Calculated properties

* vanadium gallium germanide (V2GaGe2) (space group Cmce): r²SCAN average QTAIM charge of V 0.77 e, average QTAIM charge of Ga -0.35 e, average QTAIM charge of Ge -0.59 e